HfNCl (R-3m) by r²SCAN+D4, averaged at 300 K → mean hole mass 1.31 mₑ